Calculated properties

* NaCl-type ScSb: DFT-PBE density of states within about 0.2 eV of the Fermi level 0.180 states/eV per atom, mean Fermi velocity 6.584 10⁵ m/s
* orthorhombic IrPtGe2 in Pmn21, No. 31, under 3 GPa pressure: DFT-r2SCAN density of states within about 0.2 eV of the Fermi level 0.135 states/eV per atom
* cubic MnRhNiSn in F-43m, No. 216: DFT-PBE density of states within about 0.2 eV of the Fermi level 0.732 states/eV per atom, mean Fermi velocity 4.140 10⁵ m/s, spin polarisation near the Fermi level -32.97 %, largest spin moment on one atom 3.769 μB
* tetragonal Pt4AgAuIn2 in P4/mmm, No. 123: PW91 density of states within about 0.2 eV of the Fermi level 0.188 states/eV per atom
* rhombohedral CoMn in R-3m, No. 166, same cell size and shape as CoAl: DFT-PBEsol density of states within about 0.2 eV of the Fermi level 1.375 states/eV per atom, mean Fermi velocity 2.837 10⁵ m/s, spin polarisation near the Fermi level 36.92 %, largest spin moment on one atom 2.478 μB
* cubic V3WC4 in Pm-3m, No. 221: revPBE density of states within about 0.2 eV of the Fermi level 0.534 states/eV per atom
* monoclinic Ca6AuAl in C2/m, No. 12: r²SCAN+rVV10 density of states within about 0.2 eV of the Fermi level 0.942 states/eV per atom
* Cd2Co3Ni3C2 in P-4m2: DFT-r2SCAN density of states within about 0.2 eV of the Fermi level 0.641 states/eV per atom
* hexagonal CoZn in P-6m2, No. 187, +2.25% (0001) biaxial strain: DFT-PBE density of states within about 0.2 eV of the Fermi level 1.162 states/eV per atom, mean Fermi velocity 2.499 10⁵ m/s, spin polarisation near the Fermi level -68.55 %, largest spin moment on one atom 1.432 μB, mean in-plane stress, positive in tension 5.572 GPa
* tetragonal MnFeCo2 in P4/mmm, No. 123: PW91 density of states within about 0.2 eV of the Fermi level 0.508 states/eV per atom, mean Fermi velocity 2.976 10⁵ m/s, spin polarisation near the Fermi level 60.77 %, largest spin moment on one atom 3.113 μB
* CsCl-type LiPb: r²SCAN+D3(BJ) density of states within about 0.2 eV of the Fermi level 0.319 states/eV per atom, mean Fermi velocity 15.03 10⁵ m/s, shear modulus (Hill average) 13.32 GPa, Young's modulus (Hill average) 35.90 GPa, elastic constant C11 49.96 GPa, elastic constant C12 33.75 GPa
* hexagonal Ta2NbN3 in P-6, No. 174, -1% (10-10) biaxial strain: DFT-PBEsol (remark: doubtful) density of states within about 0.2 eV of the Fermi level 0.105 states/eV per atom
* cubic RuW7 in Im-3m, No. 229, -1.6% uniaxial deformation along [111]: DFT-PBE density of states within about 0.2 eV of the Fermi level 0.676 states/eV per atom
* TiRuAl2 in Fm-3m, at 4.5 GPa: DFT-PBEsol density of states within about 0.2 eV of the Fermi level 0.973 states/eV per atom, mean Fermi velocity 2.499 10⁵ m/s, spin polarisation near the Fermi level 52.46 %
* cubic PdSi in P213, No. 198, same cell size and shape as CoSi: DFT-PBE density of states within about 0.2 eV of the Fermi level 0.301 states/eV per atom
* D022 VPt3 in I4/mmm, No. 139: r²SCAN+rVV10 (remark: not the ground state) density of states within about 0.2 eV of the Fermi level 0.769 states/eV per atom, mean Fermi velocity 3.742 10⁵ m/s, spin polarisation near the Fermi level 45.56 %, largest spin moment on one atom 1.330 μB; vs observed: VPt3 (phase not stated): ordered moment = 1 μB (for V, 1.7 K, atomically ordered)
* cubic LiAl2 in Fm-3m, No. 225, same cell size and shape as AuAl2: DFT-r2SCAN density of states within about 0.2 eV of the Fermi level 0.353 states/eV per atom, mean Fermi velocity 11.63 10⁵ m/s
* orthorhombic W6Ag in Fmmm, No. 69, (100) plane strained biaxially by +1.6%, remaining dimensions unchanged: DFT-PBEsol density of states within about 0.2 eV of the Fermi level 0.539 states/eV per atom, mean in-plane stress, positive in tension 8.765 GPa
* trigonal MoW2 in P-3m1, No. 164, same cell size and shape as TiW2: rev-vdW-DF2 density of states within about 0.2 eV of the Fermi level 0.501 states/eV per atom, mean Fermi velocity 8.032 10⁵ m/s
* hexagonal NbSeTe in P-6m2, No. 187: DFT-PBE density of states within about 0.2 eV of the Fermi level 1.015 states/eV per atom
* trigonal SrV2As2 in P-3m1, No. 164, same cell size and shape as SrMn2As2: DFT-PBE density of states within about 0.2 eV of the Fermi level 0.650 states/eV per atom, largest spin moment on one atom 1.680 μB
* tetragonal Mo3Re in P4/mmm, No. 123: DFT-PBEsol density of states within about 0.2 eV of the Fermi level 0.826 states/eV per atom, mean Fermi velocity 5.367 10⁵ m/s
* rhombohedral Hf2Zr2N3 in R3m, No. 160, -1.5% (10-10) biaxial strain: DFT-PBE density of states within about 0.2 eV of the Fermi level 0.544 states/eV per atom, energy relative to the unstrained cell 5.682 meV/atom, mean in-plane stress, positive in tension -5.905 GPa
* orthorhombic RuCoNiSi6 in Imm2, No. 44: DFT-r2SCAN density of states within about 0.2 eV of the Fermi level 0.311 states/eV per atom